Simulation summary

free-standing β-Ga2O3 (-201) slab (C2/m phase) with 6 cation layers, indexed on a 12.2 × 3.0 × 5.8 Å cell, 2×1 cell, with 2 × (O replaced by 2 F) on each face per 45 Å² cell by r2SCAN+rVV10 (remark: not checked against measurements) => mean d(M–F_2c) at the surface 1.99 angstrom, mean Bader charge q_B of μ_2-F at the surface -0.74 e, mean d(M–F_3c) at the surface 2.08 angstrom, mean Bader charge q_B of μ_3-F at the surface -0.77 e, mean d(M–O_3c) at the surface 1.90 angstrom, mean Bader charge q_B of μ_3-O at the surface -1.28 e
a free-standing (001) film of 6 cation layers cut from polar orthorhombic (Pca21) Hf0.5Zr0.5O2, polar axis c, Hf and Zr in alternate planes, with 2 × (F⁻ added on the positive face and O replaced by F on the negative face) per 26 Å² cell, faces named by its polarization as cut by r2SCAN+rVV10 (remark: not checked against measurements; the film left that phase as it relaxed, and what it became depends on the search) => ⟨M–F⟩ bond length of 2-coordinated F at the positive polar (P⁺) termination 2.14 angstrom, average Bader charge of 2-fold coordinated F on the positive polar surface -0.75 e, ⟨M–O⟩ bond length of 2-coordinated O at the positive polar (P⁺) termination 1.96 angstrom, average Bader charge of 2-fold coordinated O on the positive polar surface -1.23 e, ⟨M–O⟩ bond length of 3-coordinated O at the positive polar (P⁺) termination 2.10 angstrom, average Bader charge of 3-fold coordinated O on the positive polar surface -1.31 e
substrate-free HfO2 film with a thickness of 6 cation layers, cut parallel to the (001) plane of the polar Pca21 crystal, 26 Å² surface cell, each face with 2 O replaced at 2 F per O, polar along [001], faces identified by polarization as cut by r2SCAN+rVV10 (remark: not checked against measurements; the film left that phase as it relaxed, and what it became depends on the search) => ⟨M–F⟩ bond length of 2-coordinated F at the positive polar (P⁺) termination 2.10 angstrom, average Bader charge of 2-fold coordinated F on the positive polar surface -0.74 e, ⟨M–O⟩ bond length of 3-coordinated O at the positive polar (P⁺) termination 2.06 angstrom, average Bader charge of 3-fold coordinated O on the positive polar surface -1.28 e
substrate-free ZrO2 film with a thickness of 6 cation layers, cut parallel to the (101) plane of the polar Pca21 crystal, P along c, 1 F⁻ adsorbed on the P+ surface and 1 F substituting for O on the P− surface per 37 Å² by r2SCAN+rVV10 (remark: not checked against measurements) => ⟨M–F⟩ bond length of 2-coordinated F at the positive polar (P⁺) termination 2.26 angstrom, average Bader charge of 2-fold coordinated F on the positive polar surface -0.78 e, ⟨M–O⟩ bond length of 2-coordinated O at the positive polar (P⁺) termination 2.03 angstrom, average Bader charge of 2-fold coordinated O on the positive polar surface -1.27 e, ⟨M–O⟩ bond length of 3-coordinated O at the positive polar (P⁺) termination 2.17 angstrom, average Bader charge of 3-fold coordinated O on the positive polar surface -1.32 e